Calculated properties

## CsCuBr2I in I4/mmm, on the lattice of CsAgBr2I
r²SCAN results
mean distance to the nearest neighbour: 2.715 Å
mean distance from the Cu site to its 6 nearest neighbours: 2.789 Å

## Co$_{3}$GeSi in Cmcm, -2.4% (001) biaxial strain
AM05 results
net moment: 0.25 μB/atom